Simulation summary

TiAl2Si (space group No. 119), keeping the ZrAl2Si lattice
functional: DFT-r2SCAN
DOS within ~0.2 eV of E_F: 0.265 states/eV per atom
mean Fermi velocity ⟨v_F⟩: 2.874 10⁵ m/s
in-plane Drude plasma frequency: 2.174 eV
bulk resistivity × MFP, basal plane: 36.08 10⁻¹⁶ Ω m²

tungsten dioxide (space group No. 225), under biaxial strain of +1% in the (001) plane, other dimensions fixed
functional: MS2
DOS within ~0.2 eV of E_F: 1.535 states/eV per atom
mean Fermi velocity ⟨v_F⟩: 1.909 10⁵ m/s

W3Fe5 (space group No. 123)
functional: optB88-vdW
DOS within ~0.2 eV of E_F: 0.855 states/eV per atom
spin polarisation near the Fermi level: 1.28 %
maximum local spin moment: 1.977 μ_B

Mg3ZnN (space group No. 221)
functional: mBEEF
DOS within ~0.2 eV of E_F: 0.315 states/eV per atom

Sc2Zr2CoNiZn2 (space group I4mm), at 2 GPa
functional: WC
remark: doubtful: the average over energy may be far from the value at the Fermi level itself, and can even change the other way
DOS within ~0.2 eV of E_F: 0.828 states/eV per atom

AuZn3 (space group No. 221), keeping the AuNi3 lattice
functional: DFT-r2SCAN
DOS within ~0.2 eV of E_F: 0.177 states/eV per atom
mean Fermi velocity ⟨v_F⟩: 15.25 10⁵ m/s

rhombohedral vanadium sesquioxide, uniaxially strained by +0.8% along [0001]
functional: r²SCAN+rVV10
DOS within ~0.2 eV of E_F: 0.506 states/eV per atom
spin polarisation near the Fermi level: 100 %
maximum local spin moment: 1.658 μ_B
observed: unstrained V2O3 (R-3c): ordered moment = 1.2 μB (for V)

DyCoSi3 (space group No. 107)
functional: PBEsol+SOC
DOS within ~0.2 eV of E_F: 1.577 states/eV per atom
maximum local spin moment: 4.527 μ_B
maximum absolute site-resolved orbital moment m_orb: 2.877 μ_B

PtPd3 (space group No. 221), keeping the PtNi3 lattice
functional: DFT-r2SCAN
DOS within ~0.2 eV of E_F: 1.335 states/eV per atom
mean Fermi velocity ⟨v_F⟩: 3.808 10⁵ m/s

LaRu2B2 (space group No. 70)
functional: TM
DOS within ~0.2 eV of E_F: 0.444 states/eV per atom

TiRh2Zn (space group No. 47)
functional: DFT-PBEsol
DOS within ~0.2 eV of E_F: 0.290 states/eV per atom
mean Fermi velocity ⟨v_F⟩: 2.417 10⁵ m/s
Voigt–Reuss–Hill shear modulus: 79.46 GPa
E_VRH: 211.6 GPa
orientationally averaged unscreened plasma frequency: 2.341 eV
in-plane Drude plasma frequency: 2.759 eV

NbVW (space group No. 164), applied [0001]–[1-100] shear of +5.4%
functional: HISS
remark: doubtful: it relaxed to a cell whose proportions differ from the given one's by over 8%
DOS within ~0.2 eV of E_F: 0.733 states/eV per atom
strain energy: 10.20 meV atom⁻¹
shear stress τ: 4.157 GPa

SrCuSi (space group No. 194)
functional: r²SCAN-L
remark: doubtful: the average over energy may be far from the value at the Fermi level itself, and can even change the other way
DOS within ~0.2 eV of E_F: 0.717 states/eV per atom

Sr2Ag2Al (space group No. 71)
functional: DFT-r2SCAN
DOS within ~0.2 eV of E_F: 0.508 states/eV per atom
orientationally averaged unscreened plasma frequency: 3.791 eV
orientationally averaged ρλ figure of merit: 20.75 10⁻¹⁶ Ω m²

TaMoN (space group No. 129)
functional: r²SCAN+SOC
DOS within ~0.2 eV of E_F: 0.248 states/eV per atom

Sc2GeSe (space group No. 194), keeping the Sc2GeTe lattice
functional: DFT-HSE06
DOS within ~0.2 eV of E_F: 0.080 states/eV per atom